Simulation summary

HfZrCu3 (space group Cmcm), (001) surface, 8.4 Å film; optB88-vdW; electronic density of states near the Fermi level (within about 0.2 eV) 0.921 states/eV per atom
Nb₂WSi₂ (space group P4/mbm); PBEsol; electronic density of states near the Fermi level (within about 0.2 eV) 0.556 states/eV per atom
SrAgVTe₃(010) (space group P2₁/m), 6.3 Å slab; PBEsol; electronic density of states near the Fermi level (within about 0.2 eV) 0.430 states/eV per atom; DOS spin polarization near EF 40.30 %; maximum local spin moment 1.776 μ_B
LiNbO3-type LiReO₃(11-20), 10.1 Å slab; r²SCAN; electronic density of states near the Fermi level (within about 0.2 eV) 0.407 states/eV per atom
BaZn₂Sb₂(100) (space group P4/nmm), 12.6 Å slab; BLYP (remark: doubtful); electronic density of states near the Fermi level (within about 0.2 eV) 0.382 states/eV per atom
TaWMo(100) (space group Fmm2), 6.4 Å slab; rev-vdW-DF2; electronic density of states near the Fermi level (within about 0.2 eV) 1.377 states/eV per atom
Zr6CN2 (space group P-31m), (10-10) surface, 14.7 Å film; r2SCAN+SOC; electronic density of states near the Fermi level (within about 0.2 eV) 0.870 states/eV per atom
BaGaSbF (space group P4/nmm), (100) surface, 4.8 Å film; r2SCAN+D3(BJ)-ATM+SOC (remark: doubtful); electronic density of states near the Fermi level (within about 0.2 eV) 0.577 states/eV per atom
ScRhGe(010) (space group Pnma), 6.2 Å slab; r²SCAN; electronic density of states near the Fermi level (within about 0.2 eV) 0.534 states/eV per atom
Au₃In₂Sb(010) (space group Cmcm), 11.1 Å slab; HSE06 (remark: doubtful); electronic density of states near the Fermi level (within about 0.2 eV) 0.390 states/eV per atom
TaRuRhGa(100) (space group I-4m2), 4.1 Å slab; HISS; electronic density of states near the Fermi level (within about 0.2 eV) 0.619 states/eV per atom
Zr3S3Se2Te (space group Cm), sheet, 2 layers; LDA; electronic density of states near the Fermi level (within about 0.2 eV) 0.134 states/eV per atom